{"compound": "CsS3W", "space_group": "#71", "method": "G0W0 with spin-orbit coupling", "calculated E_gap [eV]": 3.1}
{"compound": "CrCuP2S6", "space_group": "#14", "method": "r2SCAN+rVV10", "remark": "the magnetic order is undecided", "net magnetization [μB/atom]": 0.0}
{"compound": "AgIr5La12O36", "space_group": "#2", "method": "r2SCAN", "bulk modulus K [GPa]": 80}
{"compound": "Ni2SnZr2", "space_group": "#127", "method": "r2SCAN", "net magnetization [μB/atom]": 0.0}